Computed values

Calculations on the (11-20) face of WMo2CrN4 in #187 (7.0 Å thick) with LDA yield a density of states N(E) averaged over approximately E_F ± 0.2 eV of 0.542 states/eV per atom.

With GGA-PBEsol, we obtain for the (010) face of Cu5Sb in #12 (5.6 Å thick) a density of states N(E) averaged over approximately E_F ± 0.2 eV of 0.327 states/eV per atom.

With GGA-PBEsol, we obtain for the (110) face of Heusler UNi2In (6.8 Å thick) a density of states N(E) averaged over approximately E_F ± 0.2 eV of 1.810 states/eV per atom, a spin polarization P close to the Fermi level of 60.07 % and a maximum atom-resolved spin moment of 1.981 μB.

With r²SCAN, we obtain for the (10-10) surface of HfRhGe in P-62m (17.0 Å film) a density of states N(E) averaged over approximately E_F ± 0.2 eV of 0.577 states/eV per atom.